Simulation summary

ordered Zr2Al0.25In0.75 [Imm2] by r²SCAN → crystallographic density D_x 6.949 g/cm^3, mean nearest-neighbour distance 2.913 angstrom, cell length a 5.023 angstrom, b lattice parameter 12.05 angstrom, c 8.698 angstrom, In–neighbour distance averaged over the 11 closest atoms 3.134 angstrom
Y3Rh3In2 [P63/mcm], neutral Y vacancy, 32-atom cell by PBEsol → electronic density of states near the Fermi level (within about 0.4 eV) 0.646 states/eV per atom
HfSeTe [C2/m], neutral hafnium self-interstitial, 36-atom cell, from the pure elements by optB88-vdW (remark: doubtful: it includes the strain energy of another functional's geometry) → defect formation energy -0.22 eV
La2SnI2 [P-3m1], sheet, 1 layer by LAK → IP 4.56 eV
Na4NpO5 [I4/m] by BLYP+U → max. atomic spin moment m_s 1.272 μ_B
Pt7Sb [Fm-3m], indium replacing antimony, 12.5% In by LDA → electronic density of states near the Fermi level (within about 0.4 eV) 1.050 states/eV per atom
Cu2GeS2Se(010) slab [Imm2], 22.4 Å film by HSE06 (remark: doubtful: it includes the strain energy of another functional's geometry) → surface energy σ 0.30 J/m²
NiAs-type PtSn [P6_3/mmc], bismuth replacing tin, 1 in 16 by SCAN+rVV10 → electronic density of states near the Fermi level (within about 0.4 eV) 0.367 states/eV per atom
ordered Sn0.125Ge0.75Si0.125 [R3m] by HSE06 → electronic density of states near the Fermi level (within about 0.4 eV) 0.018 states/eV per atom
SrPd2GeP [I4mm], Pt substituting for Pd, 1 in 10 by PET-MAD-S 1.6 (machine-learned potential) → energy of substitution -0.06 eV
Mn2CuAs2O8 [P-1] by optB88-vdW → max. atomic spin moment m_s 4.463 μ_B
ordered TiRu2Sn0.75Ge0.25 [Pm-3m] by SOGGA → computed energy gap 0.00 eV
Rh2In9(001) slab [P2_1/c], 9.7 Å film by r²SCAN → computed energy gap 0.00 eV
TiW8(110) slab [I4/mmm], 20.1 Å film by r²SCAN → surface energy σ 3.45 J/m²
famatinite-type Cu3AsSe4, tungsten replacing copper (site 2 of 2), 1 in 12 by HSE06 → energy of substitution 2.00 eV
AgHg2GaS2Se2 [Cm] by PBEsol → formation energy per atom -0.27 eV per atom
Rb2TeCl2Br4(101) slab [I4/m], 6.1 Å film by SCAN+rVV10 → electron affinity (EA) 3.80 eV
RhClI2, tellurium replacing iodine in a sheet, 1 in 16 by HSE12s (remark: doubtful) → IP 6.69 eV
NiAlP, film, in (110) orientation,, about 12 Å thick (on the ordered crystal's own axes), with Ga for the outermost Al by SOGGA → electronic density of states near the Fermi level (within about 0.2 eV) 0.302 states/eV per atom
SrCa2Zn2Si2(11-20) slab [R-3m], 6.3 Å film by HSE06 (remark: doubtful: it includes the strain energy of another functional's geometry) → surface energy σ 0.90 J/m²
YCu4Zn2(100) slab [I4/mmm], 6.4 Å film by HSE06 → computed energy gap 0.00 eV
AgNiO2 [C2/c], (001) surface, 5.0 Å film by LDA (remark: doubtful: the gap is so narrow that the bands may be crossed or inverted) → computed energy gap 0.04 eV
Ga4P2AsSb [Pm], neutral Sb-on-As antisite, 32-atom cell by HSE06 → computed largest energy gap near the Fermi level 0.666 eV, computed E_gap (HOMO-LUMO) 0.666 eV
Ti3VC3 [Cmcm], neutral titanium vacancy (site 2 of 2), 28-atom cell by HSE06 → electronic density of states near the Fermi level (within about 0.4 eV) 0.374 states/eV per atom